Simulation summary

formula; space group; method; magnetic moment [Bohr magnetons per atom]
Ca7Zn24GeO32; P1, No. 1; B3LYP; 0.0
Sc3Ni2Ir; P4/mmm, No. 123; r2SCAN+rVV10; 0.0
LiCaSb; F-43m, No. 216; r²SCAN; 0.0
BiCu2O4; I4_1/a, No. 88; r2SCAN+U; 0.0
Y6Al3O2; I4/mmm, No. 139; r2SCAN+rVV10; 0.0
Li2BrCl; P3m1; r²SCAN; 0.0
ordered Sn0.25Ge0.5Si0.25; I-42d, No. 122; r2SCAN+rVV10; 0.0
Pt5Cu2; C2/c, No. 15; r²SCAN; 0.0